Formula & Symmetry & Functional & Total magnetic moment per atom [μ_B/atom] \\
\hline
LaNbO4 & No. 14 & r²SCAN & 0.00 \\
Mg2GeS3 & P-3m1 & HSE06+D3 & 0.00 \\
MoRuB & No. 51 & r²SCAN & 0.00 \\
V2MnCo2NiSb3 & Imm2 & r²SCAN & 0.67 \\
Mg4Al2Te7 & No. 4 & r²SCAN & 0.00 \\
Li16Cu3Ag4AuSb8 & P-4m2 & r2SCAN+rVV10 & 0.00 \\
YBiO4 & No. 13 & r2SCAN+rVV10 & 0.00 \\
Ni2BeAl & No. 225 & r²SCAN & 0.00 \\